Calculated properties

## silver rhodium telluride (AgRhTe₂) [R-3m, no. 166]
MACE-MPA-0 (machine-learned potential) results
formation energy per atom: -0.24 eV per atom

## Ag-Sn compound AgSn₂ [Fm-3m, no. 225], -1.6% biaxial strain in the (111) plane
PBEsol results
density of states N(E) averaged over approximately EF ± 0.2 eV: 0.476 states/eV per atom
half-trace of the in-plane stress tensor (compression negative): 0.312 GPa

## ordered RbI₀.₅Cl₀.₅ [Amm2, no. 38]
r2SCAN results
formation energy per atom: -1.99 eV per atom

## ruthenium palladium phosphide (RuPdP) [F-43m, no. 216]
PBEsol results
cell volume per atom: 14.1 Å³ per atom

## tungsten triselenide [Pm-3m, no. 221]
vdW-DF-cx results
cell volume per atom: 29.6 Å³ per atom

## In7NAs6 [R3m]
PBEsol results
polycrystalline shear modulus in the Voigt-Reuss-Hill approximation: 23.86 GPa
VRH Young's modulus: 63.10 GPa
C11: 91.87 GPa
C12: 45.25 GPa
C13: 36.82 GPa
C33: 111.8 GPa

## Rb₂PI₅ [I4mm, no. 107]
rMGGAC results
harmonic mean of the directional hole effective masses: 1.878 m_e

## AgSc₃As₂Se₂ [P-4m2, no. 115]
r2SCAN+SOC results
harmonic mean of the directional hole effective masses: 1.030 m_e

## Mg₄NbS₃O₂ [Cm, no. 8]
HSE06 results
remark: doubtful: the cell and its end members may not have kept one structure
excess enthalpy over a mechanical mixture of I4/m Mg₄NbO₅ and I4/m Mg₄NbS₅: 155.1 meV atom⁻¹

## Cd₅ZnSeS₃Te₂ [Cm, no. 8]
PBEsol results
cell volume per atom: 27.2 Å³ per atom

## Mg₃NbSbO₈ [R3m, no. 160]
r2SCANh results
calculated band-gap energy: 3.58 eV

## LaYCN₂O₂ [P3m1, no. 156], at 20 GPa
HSE06 results
lowest optical-branch frequency at the BZ center (negative for an imaginary mode): 99.35 1/cm